Formula  Space group  Case  Method  ΔE vs. the undeformed cell [meV per atom]  Average in-plane stress (tensile positive) [GPa]
BN  #187  biaxially strained by +1% in the (0001) plane  rev-vdW-DF2  5.696  10.38